Simulation summary

[DFT-r2SCAN] rhombohedral lead zinc fluoride PbZnF₆ [R3̄, rhombohedral]: gap slope with pressure = 23.0 meV/GPa, theoretical gap slope with log volume = -0.51 eV, theoretical least direct gap slope with log volume = -0.51 eV, hydrostatic bulk modulus = 22.4 GPa